Calculated properties

When TaTi3Ge2 in I4mm is calculated with PBEsol, the ΔEf is -0.58 eV atom⁻¹.
When Ti4WCu3 in P4/mmm is calculated with HSE06 (remark: doubtful: it includes the strain energy of another functional's geometry), the ΔEf is -0.03 eV atom⁻¹.
We ran PBEsol on Ba₃Ca₂S₆Sr in Cm and found that its ΔEf is -2.15 eV atom⁻¹.
We ran PBEsol on As₃Be₃H₃Mg₂Zn in R3 and found that its ΔEf is -0.11 eV atom⁻¹.